DFT results

With DFT (r2SCAN), we obtain for an O atom (bonded to 2 In and 1 Ga; 3.81 Å from the defect) at interstitial H (charge -1; as H on metal; nearest metals In at 1.7 Å, Ga at 2.8 Å, Ga at 3.5 Å and Zn at 3.7 Å) in reduced-density amorphous InGaZnO₄ (ρ = 4.75 g cm⁻³) (remark: not checked against measurements; a learned potential made the glass; usually not the lowest form at this charge; without the cell's charged background, about 0.2 eV higher per unit of positive charge; with the core hole its sign may differ) an initial-state oxygen 1s core-electron binding energy minus its mean value in the film without defects of -0.72 eV and an initial-state O 1s core-level binding energy shift relative to the same atom in the defect-free structure of -0.41 eV.

With PBEsol ΔSCF on r2SCAN+rVV10 geometries, we obtain for a surface Ge atom (bonded to H and 3 Ge; 0.4 Å below the adsorbate-free surface's top heavy atom) beside reacted HBr (split into Br (on Ge) and H (on Ge)) on bare Ge(100), with buckled dimers (p(2×2)) (coverage 0.78 per nm²) (remark: its lab check passed, but had no case like this; a 3p hole stands in for the 3d one; other products may be lower) a BE(Ge 3d5/2) relative to E_vac of the surface prior to adsorption (single-line experimental calibration) of 33.99 eV and a ΔBE(Ge 3d5/2) vs. the substrate peak of 0.17 eV.

With DFT (PBEsol), we obtain for wurtzite AlN with La on 25% of the cation sites, with the dopants filling whole columns along c (stress-free, Al36La12N48 cell, single domain) (remark: not checked against measurements) an elastic constant C11 of 233 GPa, an elastic constant C12 of 120 GPa, an elastic constant C13 of 79 GPa, an elastic constant C33 of 297 GPa and an elastic constant C44 of 67 GPa.

Calculations on an O atom (bonded to 2 In and 1 Ga; 3.73 Å from the defect) at an O vacancy holding one H (charge +1; as H on metal; the missing O was bonded to 1 In and 2 Ga; nearest metals Ga at 2.1 Å, In at 2.3 Å, Ga at 2.7 Å, Ga at 3.3 Å and In at 3.5 Å) in amorphous indium-gallium oxide (3:1 In:Ga) with DFT (r2SCAN) (remark: such values missed their lab check; a learned potential made the glass) yield a C_Q(¹⁷O) of 4.54 MHz and a η_Q of 0.55.

Calculations on gaseous BMeF (name: fluoro(methyl)boron) with binary-encounter-Bethe (BEB) theory on Hartree-Fock orbitals with an ωB97M-V threshold (remark: not checked against measurements) yield an electron-impact TICS at 70 eV of 5.54 Å², an electron-impact TICS at 100 eV of 5.53 Å², an electron-impact TICS at 200 eV of 4.57 Å², an electron-impact TICS at 500 eV of 2.78 Å² and an electron-impact TICS at 1000 eV of 1.72 Å².

With rev-vdW-DF2//r2SCAN+rVV10, we obtain for the reaction Mo(CO)6 → Mo(CO)5* + CO on amorphous SiO₂ with a surface F density of 4.1 nm⁻² (surface cell area 1.45 nm²) (remark: r2SCAN+rVV10 missed its lab check on barriers; one patch of a glass that a learned potential made; the saddle may be that of another motion; the slab has a lower form) a ΔE‡ (from the adsorbed state) of 1.60 eV and an energy of the transition state with respect to the separated reactants of 1.09 eV.

Calculations on a Zn atom (bonded to 4 O at 1.96 to 2.03 Å) (the higher in coupling of 2 such) in amorphous gallium-zinc oxide (1:5 Ga:Zn) (pristine, quenched model 1) with DFT (r2SCAN) (remark: such values missed their lab check; a learned potential made the glass) yield a QCC C_Q for Zn-67 of 43.6 MHz and a η_Q of 0.06.

With transition-state theory on optB88-vdW//r2SCAN+rVV10, we obtain for the reaction Ru(tmm)(CO)3 → Ru(tmm)(CO)2* + CO (Ru(tmm)(CO)3 = tricarbonyl(trimethylenemethane)ruthenium) at a full inhibitor layer of aniline (bound by aniline + OH* → C6H6N* + H2O; 2.3 per nm²) on hydroxylated monoclinic ZrO2(-111), with 4.5 bridging OH per nm² (1.33 nm² cell, gas at 10 Pa) (remark: not checked against measurements; with estimated vibrations) a decadic logarithm of the rate coefficient in s⁻¹ for reaction out of the adsorbed state at 250 °C of -7.4.

With r2SCAN+rVV10, we obtain for thiophene adsorbed on OH-terminated amorphous HfO₂ (6.7 OH nm⁻²) (surface cell area 1.19 nm²) (remark: one patch of a glass that a learned potential made) a minimum S(molecule)–Hf(surface) distance of 3.26 Å and a total Bader charge of the adsorbed molecule of 0.01 e.

With r2SCAN+rVV10, we obtain for t-HfO₂:Nd (P42/nmc) with 6.25% Nd on the cation sublattice and 1.56% charge-compensating V_O on the O sublattice (zero stress, one Hf₃₀Nd₂O₆₃ special quasirandom structure (SQS)) (remark: the tetragonal cell is distorted, and is tetragonal only on average) a ρ of 10.292 g/cc and an effective polar vibrational mode frequency of 216 cm^-1.

With transition-state theory on rev-vdW-DF2//r2SCAN+rVV10, we obtain for the reaction [C2H3O2]* + HfCp2Me2 → Me* + [C2H3O2]Hf(C5H5)2Me* (HfCp2Me2 = bis(cyclopentadienyl)dimethylhafnium) at a full inhibitor layer of acetic acid (bound by AcOH → C2H3O2* + ½ H2; 7.4 per nm²) on bare W(110) (1.48 nm² cell, gas at 10 Pa) (remark: not checked against measurements; from a constrained structure, not a true saddle; with estimated vibrations) an Arrhenius E_a of the reaction from the adsorbed state at 250 °C of 7.19 eV, a decadic logarithm of the rate coefficient in s⁻¹ for reaction out of the adsorbed state at 250 °C of -59.3 and a decadic logarithm of the reaction probability per incident molecule at 250 °C of -74.2.

With PBEsol ΔSCF on r2SCAN+rVV10 geometries, we obtain for a surface Ru atom (bonded to 6 Al and 4 Ru, and to W of the adsorbate; 0.4 Å below the adsorbate-free surface's top heavy atom) beside intact adsorbed WF6 on pristine RuAl(110) (at a coverage of 1.00/nm²) (remark: its lab check passed, but had no case like this; partly dissociated, with a bond stretched by over 18%; at best metastable, as a reacted form is lower) a ΔBE(Ru 3d5/2) vs. the substrate peak of 0.45 eV.

Calculations on one impact of a neutral 25 eV Cl atom on bare Ru(0001) surface (launched straight down at a 0 K slab, toward a spot 0.1 Å from the highest Ru atom, on a line 0.10 Å from a top Ru and 1.48 Å from another Ru 2.0 Å below the top, depths counted down from the highest host atom, negative values lying above it) with r2SCAN molecular dynamics (remark: one trajectory, not a mean) yield a ΔE_pot at 0.7 fs of -1.77 eV, a ΔE_pot at 5.9 fs of -2.85 eV, a ΔE_pot at 11 fs of -3.23 eV, a ΔE_pot at 16.4 fs of 8.08 eV, a ΔE_pot at 19.6 fs of 18.45 eV and a ΔE_pot at 29.2 fs of 0.04 eV.

With DFT (r2SCAN), we obtain for a substrate-free layer, 3.11 nm thick, parallel to the (110) plane of copper dialuminide (I4/mcm, #140) (29 atomic layers, symmetric Al termination, as-cut d_12 = 1.35 Å to the subsurface Al layer, T = 300 K, I ∥ [001], atomic-sphere projection) a relative surface-state contribution to the ballistic conductance (states with over 75% weight within 5 Å of the surface) of 1 %.

With TASK, we obtain for an As dangling bond (backed by one Al, one Ga and one In) with added OH near the interface of Al2O3 on As-terminated In0.5Ga0.5As(001) (0.8 Å from interface 2 on the In₀.₅Ga₀.₅As side, bottom As-terminated In₀.₅Ga₀.₅As(001) surface in contact with Al₂O₃) (remark: one site in one model; shallow levels aren't counted; a lower structure may be missing; the passivant doesn't stay bonded at the defect; the defect moves or rebonds away from this site) an equilibrium trap charge state with the Fermi level at E_v of In₀.₅Ga₀.₅As of -1 e and a stable charge state for the Fermi level at the In₀.₅Ga₀.₅As conduction band minimum of -2 e.

With r2SCAN+rVV10, we obtain for polar orthorhombic (Pca21) Hf0.5Zr0.5O2 with Y on 12.5% of the cation sites and W on 6.25% of the cation sites (stress-free, one quasi-random Hf13Zr13Y4W2O64 cell) a mean static dielectric constant at fixed strain of 24.4, a static relative permittivity ε_r along the long axis a at constant strain of 20.4, a clamped static relative permittivity along b of 27.0 and a static dielectric constant along the polar c axis at fixed strain of 25.8.